1. CaF2-type cobalt disilicide: r²SCAN depth of absorption at 30.4 nm by TDDFT 45.0 nm, depth of absorption at 58.4 nm by TDDFT 14.7 nm, reflectance at 30.4 nm by TDDFT 0.47 %, reflectance at 58.4 nm by TDDFT 20.4 %